With HSE06 at r2SCAN's lattice, we obtain for the vacancy–B complex (Va_Be–B_Be) in wurtzite BeO (charge +1, C1 symmetry, local vibrational mode: the only one, mainly a stretch of O-B) (remark: its lab check passed, but had no case like this; may lie within the host's longitudinal optical band) a harmonic wavenumber of 1128 cm-1.
With DFT-PBEsol, we obtain for the band of the O-H stretch of OH bonded to Ge (one mode per cell) at the reacting site after the step H2O(g) → OH* + H* (at the two atoms of one dimer (bare Ge and bare Ge)) on Si(001)-2×1 with all other surface sites capped by H (2.4 nm² per periodic cell) (remark: the product may have lower forms) a harmonic wavenumber of 3685 cm-1.
With DFT-PBEsol, we obtain for the band of the N-C stretch of CH3 bonded to N (mixed with the C-C stretch of CH3 bonded to C; the lower in wavenumber of 2 such; one mode per cell) at the reacting site after the step N-H* + Hf(NEtMe)4 → N-Hf(NEtMe)3* + HNEtMe on α-cristobalite SiO2(101) with 4.9 NH2 per nm² (1.6 nm² cell) (remark: such values missed their lab check in r2SCAN+rVV10; one of several forms of this termination; the product may have lower forms) a harmonic wavenumber of 982 cm-1.
Calculations on the band of the antisymmetric deformation of CH3 bonded to N (mixed with the antisymmetric deformation of CH3 bonded to Si; 4 modes per cell) at the reacting site after the step O-H* + SiMe2(NMe2)2 → O-SiMe2(NMe2)* + HNMe2 on hydroxyl-covered (0001) face of alpha-Al2O3 with 15.3 bridged OH groups/nm² (1.4 nm² per periodic cell) with rev-vdW-DF2 (remark: such values missed their lab check in r2SCAN+rVV10; the product may have lower forms) yield a harmonic wavenumber (intensity-weighted mean) of 1449 cm-1.
Calculations on the Zn–B complex (Zn_Ga–B_Ga) in GaN (charge -1, C1 symmetry, local vibrational mode: the 2nd highest of 8) with PBEsol at r2SCAN's lattice (remark: may lie within the host's longitudinal optical band) yield a harmonic wavenumber of 744 cm-1.
Calculations on the band of the O-H stretch of OH bonded to two Hf (one mode per cell) at the reacting site after the step O-H* + SiMe3(NMe2) → O-SiMe3* + HNMe2 on hydroxylated monoclinic HfO2(-111), with 2.3 terminal OH and 2.3 bridging OH per nm² (1.3 nm² cell) with r2SCAN+rVV10 (remark: such values missed their lab check in r2SCAN+rVV10; the product may have lower forms) yield a harmonic wavenumber of 3747 cm-1, an anharmonic wavenumber (Morse estimate) of 3557 cm-1 and a harmonic wavenumber with D in place of H of 2727 cm-1.
With HSE06-D3(BJ), we obtain for the band of the scissor of NH2 bonded to Si (one mode per cell) at the reacting site after the step N-H* + SiMe3Cl → N-SiMe2Cl* + CH4 on (0001)-oriented β-Si3N4 with 6.0 NH2 and 6.0 NH surface species per nm² (1.5 nm² per periodic cell) (remark: such values missed their lab check in r2SCAN+rVV10; the product may have lower forms) a harmonic wavenumber of 1545 cm-1.
Calculations on Be on In's site next to interstitial H in zinc-blende InP (F-43m) (charge 0, C3v symmetry, local vibrational mode: the 7th highest of 7 found about its light atoms, mostly of atoms other than the defect's H and Be, in a phonon gap) with DFT-r2SCAN (remark: its lab check passed, but had no case like this; further local modes may be missing) yield a harmonic wavenumber of 209 cm-1 and a harmonic wavenumber (D in place of the defect's H) of 206 cm-1.
With DFT-r2SCAN, we obtain for the Si–N complex (Si_In–N_O) in bixbyite In2O3 (Ia-3) (charge 0, C1 symmetry, local vibrational mode: the 5th highest of 7 found about its light atoms) (remark: its lab check passed, but had no case like this; the structure may be metastable in r2SCAN) a harmonic wavenumber of 666 cm-1, a harmonic wavenumber (¹⁵N in place of ¹⁴N at the defect's N) of 665 cm-1 and a harmonic wavenumber (³⁰Si in place of ²⁸Si at the defect's Si) of 662 cm-1.
Calculations on the H–Cl complex (H_i–Cl_C) in 4H-CSi (P63mc) (4H polytype, charge +2, Cs symmetry, local vibrational mode: the 3rd highest of 3, a bend or wag of H across its bond to Si) with RPBE at r2SCAN's lattice (remark: the structure may be metastable in r2SCAN) yield a harmonic wavenumber of 1250 cm-1.
With PBEsol at r2SCAN's lattice, we obtain for the O–Ti complex (O_i–Ti_Zr) in monoclinic O2Zr (charge 0, C1 symmetry, local vibrational mode: the only one, mainly a stretch of O-O) (remark: its lab check passed, but had no case like this; the structure may be metastable in r2SCAN) a harmonic wavenumber of 892 cm-1.
With DFT-PBEsol, we obtain for the band of the rock of CH3 bonded to N (the lower in wavenumber of 2 such; 3 modes per cell) at the reacting site after the step O-H* + Hf(NEtMe)4 → O-Hf(NEtMe)3* + HNEtMe on Ge(100)-(2×1) with coadsorbed OH and H (one pair per dimer, all OH along one edge of the dimer row) (1.3 nm² per periodic cell) (remark: the product may have lower forms) a harmonic wavenumber (intensity-weighted mean) of 1077 cm-1.
Calculations on the band of the Si-Si stretch of SiH3 bonded to Si (mixed with the motion of the slab's own bonds; 2 modes per cell) at the reacting site after the step Si2H6(g) → SiH3* + SiH3* (at the two atoms of one dimer (bare Si and bare Si)) on 2×1-reconstructed (001) face of Si0.5Ge0.5 otherwise covered with hydrogen (2.5 nm² per periodic cell) with DFT-PBEsol (remark: the product may have lower forms) yield a harmonic wavenumber (intensity-weighted mean) of 451 cm-1.
With ωB97X-D3(BJ), we obtain for gaseous RuI3⁻ (quintet, anion of: ruthenium triiodide) a harmonic wavenumber (mode 1 of 6 in ascending order) of 35 cm-1, a harmonic wavenumber (mode 2 of 6 in ascending order) of 37 cm-1, a harmonic wavenumber (mode 3 of 6 in ascending order) of 55 cm-1, a harmonic wavenumber (mode 4 of 6 in ascending order) of 141 cm-1, a harmonic wavenumber (mode 5 of 6 in ascending order) of 221 cm-1 and a harmonic wavenumber (mode 6 of 6 in ascending order) of 221 cm-1.
With DFT-r2SCAN, we obtain for the H–In complex (H_i–In_Ga) in β-Ga2O3 (C2/m) (charge +1, at a 6-fold site of Ga, C1 symmetry, local vibrational mode: the 2nd highest of 3, a bend or wag of H across its bond to O) a harmonic wavenumber of 1213 cm-1, a harmonic wavenumber (80-site cell, one k-point) of 1218 cm-1, a harmonic wavenumber (D in place of the defect's H) of 880 cm-1 and a harmonic wavenumber (¹⁸O in place of ¹⁶O at an O 1.00 Å from the defect's H) of 1211 cm-1.